First-principles data

When HfP2Sr [R-3m] is calculated with HSE, the calculated band gap is 0.0 eV.
We ran r²SCAN on Ba3SrTa2O9 [P321] and found that its calculated band gap is 4.1 eV.
We ran r²SCAN on Lu6Co6Ni16Al [R-3m] and found that its calculated band gap is 0.0 eV.
We ran HSE on CCuNa5O5 [Pmm2] and found that its calculated band gap is 3.2 eV.
When KNa5O3 [P3m1] is calculated with HSE, the calculated band gap is 2.6 eV.
When Ba2Cl6Sr [P-3m1] is calculated with DD-r²SCANH with spin-orbit coupling, the calculated band gap is 8.5 eV.
We ran HSE on F4H4IK [Amm2] and found that its calculated band gap is 5.3 eV.
We ran GGA-PBE on Bi2BrCl5 [P21/m] and found that its calculated band gap is 3.7 eV.
We ran GGA-PBE on CGe3Mn5 [P63/mcm] and found that its calculated band gap is 0.0 eV.
When CoH6Ti [R-3m] is calculated with r²SCAN, the calculated band gap is 0.0 eV.
When Sr2LaGaS5 [Fmmm] is calculated with r²SCAN, the calculated band gap is 2.0 eV.
We ran HSE on Sn2P2S6 [Cmc21] and found that its calculated band gap is 3.1 eV.